bare (10-10) face of AlN, Al atom (bonded to 2 C, and to N of the surface) of intact adsorbed AlEt3, adsorbed at a surface density of 1.08 × 10¹⁴ per cm² by HSE06 ΔSCF on r²SCAN+rVV10 geometries (remark: its lab check passed, but had no case like this; partly dissociated, with a bond stretched by over 18%; its calibration, in a metal, may not carry over; at best metastable, as a reacted form is lower) => Al 2p3/2 BE (vs. E_vac of the adsorbate-free surface, one-point calibration to experiment) 78.10 eV
4H-SiC, point defect Cd_{Si}, 4H polytype, charge 0, spin 1, on the hexagonal site of Si, about Cs symmetry, nucleus: Si with 4 C at 1.83 to 1.90 Å, 1.83 Å from the atom with the most spin, mean of 2 alike by DD-PBE0 on HSE06 geometries => net spin within the atom's Voronoi cell 0.001 electrons
H-terminated Si(100)-(2×1) (one H per dimer atom), surface Si atom (bonded to H and 3 Si, and to Cu of the adsorbate; level with the adsorbate-free surface's top heavy atom) beside the adsorbed product of the step Si-H* + Cu(hfac)2 → Si-Cu(hfac)* + Hhfac, adsorbed at a surface density of 0.85 × 10¹⁴ per cm² by PBEsol ΔSCF on r²SCAN+rVV10 geometries (remark: its lab check passed, but had no case like this; the product may have lower forms) => Si 2p3/2 BE (vs. E_vac of the adsorbate-free surface, one-point calibration to experiment) 104.28 eV, Si 2p3/2 binding energy shift relative to the substrate peak 0.29 eV
W₂C (space group P-31m, No. 162), point defect Zr_{W}, chemical potentials bounded by the elemental phases or spontaneous vacancy formation, competing compounds not considered by PBEsol on r²SCAN geometries (remark: not checked against measurements) => dissolution energy of Zr from bulk Zr (W-rich) -1.24 eV, dissolution energy of Zr from bulk Zr (C-rich) -1.34 eV
cubic Y₂O₃, nearest-neighbor Oᵢ–Hᵢ pair, charge 0, spin 1/2, about C1 symmetry, nucleus: Y with 7 O at 2.25 to 2.38 Å, 2.26 Å from the atom with the most spin by HSE (remark: this charge is never the stable one) => net spin within the atom's Voronoi cell -0.008 electrons, PAW-sphere s spin population of the atom -0.002 electrons, local p-channel spin population (PAW-sphere projection) -0.004 electrons, atomic d spin population ρd (PAW sphere) -0.009 electrons, Nf↑ − Nf↓ in the atom's PAW sphere 0.001 electrons
the aqueous cleavage of the Si-N bond of Si(NH2)2(OH)-N(SiH3)2 (a cluster model of silicon nitride) by HF2⁻ with NH4⁺, 3 further explicit waters, etchant at 1 mol/L, its parts already together, an alternative to the lowest path found, associative path by LC-ωPBE-D3(BJ)/SMD//B3LYP-D4 (remark: this method missed its lab check; ωB97M-V's Si-N barriers are far below those from measured etch rates) => largest free energy barrier at 25 °C measured from the reactants or any preceding minimum 94.7 kJ/mol
the first transition state in the aqueous cleavage of the Si-N bond of SiF3-NHSi(NH2)3 (a cluster model of silicon nitride) by OH⁻, 3 further explicit waters, etchant at 1 mol/L, associative path; at this point: Si-O forms and H transfer by ωB97M-V/SMD//B3LYP-D4 => Si-N Wiberg bond order (bond to the leaving group) 0.87, net atomic charge of the silicon centre from intrinsic atomic orbitals 2.04 e, IAO charge q(N) of the leaving atom -1.21 e, Si-O WBO (bond being formed) 0.10
α-cristobalite SiO₂(101) surface with 4.9 single silanol groups per nm², band of the bend of OH bonded to Si (mixed with the Si-O stretch of OH bonded to Si; the 2nd highest in wavenumber of 3 such; one mode per cell) at the reacting site after the step O-H* + SiPh(OMe)3 → O-SiPh(OMe)2* + MeOH, 1.6 nm² supercell by GGA-PBEsol (remark: not checked against measurements; another conformer than in r2SCAN+rVV10; the product may have lower forms) => out-of-plane IR intensity per cell 120 km/mol
cubic In₂O₃ (space group Ia-3) in which I replaces 2.08% of the O atoms (9.5×10²⁰ cm⁻³), periodic dopants in charge state q = 0, undoped lattice parameters from r2SCAN, w/o SOC by HSE06 on r²SCAN geometries (remark: not checked against measurements) => computed centroid of the second-lowest in-gap impurity band, measured from the valence band maximum 0.68 eV, computed lower edge of the second-lowest in-gap impurity band relative to the valence band maximum 0.67 eV, computed upper edge of the second-lowest dopant-induced band in the band gap above the valence-band maximum 0.70 eV, filled fraction of the second-lowest in-gap dopant band 100 %, I projection of the second impurity band up from the bottom of the gap 27 %, share on I's neighbours of the second-lowest impurity band in the gap 4 %
diamond-cubic Ge (space group Fd-3m), Al on Ge's site next to a vacancy of Ge, in its lowest form at each charge by DD-r²SCAN => lowest principal value of the defect elastic dipole, q = -2, Fermi energy at the valence-band maximum (expansion positive) -24.8 eV, middle eigenvalue of the elastic dipole tensor, charge state -2, EF at the valence band maximum (positive for lattice expansion) -8.6 eV, largest eigenvalue of the defect force-dipole tensor at charge -2, with the Fermi level at the valence band edge (positive when the defect expands the lattice) -3.2 eV
bare θ-TaN(0001), ending in Ta, Mo atom (in F4Mo; bonded to 4 F, and to Ta of the surface) of reacted MoF6 (split into F4Mo (on Ta) and 2 × F (on Ta)), adsorbed at a surface density of 1.12 × 10¹⁴ per cm² by RPBE ΔSCF on r²SCAN+rVV10 geometries (remark: its lab check passed, but had no case like this; the surface is metastable, as it has a lower form; its calibration, in a metal, may not carry over; other products may be lower; less sure for a transition metal in a compound) => EB(Mo 3d5/2) (EF = 0, calibrated to one experimental line) 229.07 eV
Nb₄N₃ (space group I4/mmm, No. 139), point defect Li_{Nb}, lowest-energy inequivalent site by PBEsol on r²SCAN geometries (remark: not checked against measurements) => defect formation energy of dissolved Li, chemical potentials fixed by bulk Li and bulk Nb 0.41 eV